Calculated properties

* amorphous indium gallium tin oxide (In:Ga:Sn = 4:1:1 in atomic ratio) with interstitial hydrogen, charge -1, as a hydroxyl whose O is bonded to Ga at 2.01 Å, Sn at 2.21 Å, In at 2.39 Å, with the next O 1.42 Å from H: DFT (r2SCAN) (remark: a learned potential made the glass; this method's wavenumbers just missed their lab check) O-H stretching vibration wavenumber without anharmonic correction 2459 cm⁻¹, length of the O–H bond 1.030 Å, q_Bader(H) 0.63 e
* Ca-doped polar orthorhombic Hf0.5Zr0.5O2 (Pca2₁) with Ca on 3.12% of cation sites and charge-compensating vacancies on 1.56% of O sites, (111) film at +2% biaxial strain, one quasi-random Zr16Hf15CaO63 cell: r2SCAN+rVV10 mean atomic charge of Ca from Bader analysis 1.58 e, mean atomic charge of Hf from Bader analysis 2.73 e, mean atomic charge of Zr from Bader analysis 2.69 e, mean atomic charge of O from Bader analysis -1.36 e
* aminated monoclinic HfO2(001), with 3.8 bridging NH2 and 3.8 bridging OH per nm², reaction SiMe3(NMe2) → SiMe3* + NMe2* (SiMe3(NMe2) = (dimethylamino)trimethylsilane), 1.06 nm² cell: optB88-vdW//r2SCAN+rVV10 (remark: not checked against measurements; the slab has a lower form) reaction energy from the separated reactants to the adsorbed products 0.17 eV
* amorphous In-Ga-O with In:Ga = 1:2, Ga atom (bonded to 4 O; to 5 O without the defect; 3.25 Å from the defect) at an O vacancy holding one H (charge +1; as H on metal; the missing O was bonded to 2 In and 2 Ga; nearest metals Ga at 1.8 Å, Ga at 2.2 Å, In at 2.3 Å, In at 2.7 Å and Ga at 3.5 Å): LAK on r2SCAN geometries (remark: such values missed their lab check; a learned potential made the glass; includes a lasting rearrangement of the glass; the sign means little, as η is near 1) ⁷¹Ga NMR quadrupolar coupling parameter C_Q 14.3 MHz
* clean p(2×2)-reconstructed Si(100) surface with buckled dimers, etch step (*Si)2(*SiF)SiF → (*Si)2SiF2 + *Si (F moving from its neighbour; once the site has reacted with 1 F2), 1.18 nm² cell: transition-state theory on HSE06-D3(BJ)//r2SCAN+rVV10 (remark: r2SCAN+rVV10 missed its lab check on barriers) log10 k for crossing the barrier at 25 °C (k in s⁻¹) -20.0, log10 k for crossing the barrier at 250 °C (k in s⁻¹) -5.8, log10 k for crossing the barrier at 600 °C (k in s⁻¹) 1.8
* gas-phase electron–SiHI collision process yielding the SiH⁺ fragment ion, a neutral I atom and 2 free electrons: r2SCAN-D4//ωB97X-D3(BJ) (remark: not checked against measurements) reaction threshold energy from thermochemistry at 0 K 11.24 eV
* trimolybdenum silicide (space group No. 223), F_i diffusion, under 1 bar of F2, as if the solution stayed dilute and no compound formed: RPBE + harmonic transition-state theory on rescaled r2SCAN geometries and vibrations (remark: not checked against measurements) base-10 logarithm of the permeability in atoms per meter per second at 100 °C -18.2, base-10 logarithm of the permeability in atoms per meter per second at 400 °C -2.1, base-10 logarithm of the permeability in atoms per meter per second at 800 °C 5.5
* gaseous Mn(nacnac)2, nacnac: N,N'-dimethyl-2,4-pentanediiminato: r2SCAN-D4//PBE0-D3(BJ) energy of the quartet relative to the sextet 38.5 kJ/mol
* an adlayer of atomic B on Cu(111), 0.9 nm² cell: rev-vdW-DF2 (remark: lies above a mixture of thinner and denser layers in rev-vdW-DF2) work function for an areal density of 4.4 adsorbates per nm² 5.16 eV, mean Bader partial charge summed over each adsorbate, at 4.4 adsorbates per square nanometer -0.16 e, work function for an areal density of 6.7 adsorbates per nm² 5.49 eV, mean Bader partial charge summed over each adsorbate, at 6.7 adsorbates per square nanometer -0.07 e, work function for an areal density of 8.9 adsorbates per nm² 5.40 eV, mean Bader partial charge summed over each adsorbate, at 8.9 adsorbates per square nanometer -0.09 e
* hafnium tritelluride (space group No. 11), r2SCAN structure, axes b < a < c: r2SCAN + spin-orbit coupling (remark: without dispersion, so weakly bound layers or chains may lie too far apart) ⟨vF⟩ 6.68 ×10⁵ m/s
* (010) surface of YF3, reaction Y* + 3 F* + HCOOH(g) → Y vacancy + YF2(HCOO)(g) + HF(g) at a top Y atom (originally bonded to 8 F), 1.66 nm² cell: r2SCAN+rVV10 (remark: this method missed its lab check on which materials etch) overall reaction energy per removed atom 6.16 eV
* an isolated pair of neutral Te and Hg atoms, lowest electronic state found, relative to the separate atoms: scalar-relativistic LDA (remark: not checked against measurements) interatomic potential energy U(r) at r = 1.5 Å 37.19 eV, interatomic potential energy U(r) at r = 1.6 Å 23.57 eV, interatomic potential energy U(r) at r = 1.8 Å 8.754 eV, interatomic potential energy U(r) at r = 2 Å 2.436 eV, interatomic potential energy U(r) at r = 2.2 Å -0.067 eV, interatomic potential energy U(r) at r = 2.4 Å -0.846 eV
* scission of surface-bound Rh(CH2CHCH2)3 into surface-bound Rh(CH2CHCH2)2 and CH2CHCH2 on Rh(111) predosed with O to 10.2 atoms/nm², 1.57 nm² cell: harmonic transition-state theory on RPBE//rev-vdW-DF2 (remark: the path may rise further; any barrier to entering the layer is left out; only an estimate, as no saddle converged; may be too fast, as any rise to the separated fragments isn't counted) log10 of the unblocked reaction probability per gas-surface encounter at 300 °C (no blocking by the layer) -11.6
* iron (space group No. 229), H_i diffusion, ferromagnetic, no tunneling: RPBE + harmonic transition-state theory (remark: this method missed its lab check on activation energies; rough, as the barrier is comparable to kT) ratio of the diffusion coefficient of deuterium to that of hydrogen at 100 °C 0.63, ratio of the diffusion coefficient of deuterium to that of hydrogen at 400 °C 0.69, ratio of the diffusion coefficient of deuterium to that of hydrogen at 800 °C 0.71
* nitrided SiO2 on the (0001) and (000-1) faces of 4H-SiC, O atom (bonded to 1 H at 1.03 Å and 1 Si at 1.58 Å with an angle of 126°; bonded to the added H; 1.5 Å into the amorphous SiO2 from the interface at the C face (000-1) of 4H-SiC) at interstitial H (charge -1; 0.7 Å into the amorphous SiO2 from the interface at the C face (000-1) of 4H-SiC) in a stack: HSE06 ΔSCF (remark: atoms' shifts narrowly missed their lab check; one small model of the interface; the H stays a proton, with its electrons on the stack's own atoms) O 1s binding energy shift with respect to the same atom without the defect -1.74 eV
* pair of neutral Ne and Lu atoms in vacuum, lowest electronic state found, relative to the separate atoms: scalar-relativistic ωB97M-V (remark: not checked against measurements) interatomic potential energy U(r) at r = 0.25 Å 6807.8 eV, interatomic potential energy U(r) at r = 0.3 Å 4397.1 eV, interatomic potential energy U(r) at r = 0.35 Å 2915.1 eV, interatomic potential energy U(r) at r = 0.4 Å 2001.5 eV, interatomic potential energy U(r) at r = 0.45 Å 1421.1 eV, interatomic potential energy U(r) at r = 0.5 Å 1033.4 eV
* gas-phase oxidative addition Ir(EtCp) + NH3 → IrH(EtCp)(NH2): ωB97M-V//ωB97X-D3(BJ) (remark: this method missed its lab check on activation energies; strong spin-orbit coupling is left out) ΔH‡ (298 K, singlet path, vs. separated reactants) -73.9 kJ/mol
* the reaction Ru(acac)2(CO)2* + H* → Ru(acac)(CO)2* + Hacac* on Al-terminated RuAl(100), Hacac: acetylacetone (enol), acac: acetylacetonate: rev-vdW-DF2 (remark: this method missed its lab check; the barrier may be too low, as DFT didn't follow the whole path; the barrier may be far too high, as the path may not begin at the reactant's lowest pose; only an estimate, as no saddle converged) Ea relative to separately adsorbed reactants 1.22 eV
* splitting of CH2NH2* into CH2* + NH2* on the mixed cobalt/silicon-terminated CoSi(100) surface: RPBE//rev-vdW-DF2 ETS − EIS, with the adsorbed reactant as initial state 1.02 eV
* Si2H6 adsorbed on Mo(110) with an Br precoverage of 5.3 nm⁻², 1.12 nm² cell: optB88-vdW//rev-vdW-DF2 (remark: the same calculation in rev-vdW-DF2 missed its lab check on clean surfaces; an adsorbed state may be short-lived; only a state on top of the layer, and a chemisorbed one may have been missed; it may split as it lands) adsorbate binding energy (negative = attractive) -0.40 eV
* tungsten (space group No. 223), O–vacancy complex, the lowest of the inequivalent W sites, O next to 4 W, including the vacancy's formation, O taken from H2O with release of H2: RPBE on rescaled r2SCAN geometries (remark: not checked against measurements) dissolution energy neglecting zero-point vibrations 4.31 eV, dissolution energy with r2SCAN zero-point correction 4.09 eV
* second intermediate in the aqueous cleavage of the Ge-O bond of Ge(OH)3-OGe(OH)3 (a cluster model of GeO2) by HF with H3O⁺, 3 further explicit waters, etchant at 1 mol/L, its parts already together, associative path; at this point: adduct: B3LYP-D4/C-PCM Ge(central)–O(leaving) bond length 2.016 Å, d(Ge–F) of the new bond 1.820 Å, angle between the newly formed bond and the leaving-group bond 178 deg
* 4H-silicon carbide, H_i-H_i pair, 4H polytype, charge -1, spin 1/2, about C1 symmetry, nucleus: Si with 4 C at 1.89 to 1.90 Å and 1 H at 1.90 Å, 1.9 Å from the atom with the most spin: r2SCAN on HSE06 geometries (remark: this charge is never the stable one; the isotropic part lacks core polarization) Si-29 contact hyperfine constant -46.2 MHz, ²⁹Si anisotropic hyperfine parameter b (with A∥ = a + 2b) 1.41 MHz
* gas-phase electron–SiHBrI2 collision process yielding the SiBrI2⁺ fragment ion, a neutral H atom and 2 free electrons: B2GP-PLYP-D3(BJ)//ωB97X-D3(BJ) (remark: not checked against measurements) reaction threshold energy from thermochemistry at 0 K 10.76 eV